Computed values

formula & symmetry & method & remark & result \\
\hline
Sc₃Ru₂Ga & P4/mmm & optB88-vdW & - & density of states within about 0.4 eV of the Fermi level 0.488 states/eV per atom \\
hexagonal-diamond Ge & P6₃/mmc & PBEsol & - & lowest optical phonon at the zone centre (negative if imaginary) 50.28 cm⁻¹ \\
Ti₂ZnPb & P4/mmm & PET-MAD-S 1.6 (machine-learned potential) & - & bulk modulus 99 GPa \\
LiNaNb2O6 & Pmm2 & PBEsol & doubtful & hole mass (harmonic mean over directions) 1.742 m_e \\